Task: estimate the DFT-r2SCAN result for a zinc-for-magnesium substitution in Rh3Mg3Ge in No. 166 (1 in 12).
Answer: cell parameter a 8.433 Å, lattice constant c 5.392 Å, mean distance between the dopant and its 12 nearest neighbours 2.802 Å and ΔV_atom/V_atom -0.700 %